Computed values

KBaMn2O5 in Immm | DFT-r2SCAN | heat of formation: -2.17 eV per atom
monoclinic KAsS2 in Cc, monoclinic | DFT-HSE06 | computed energy band gap: 2.79 eV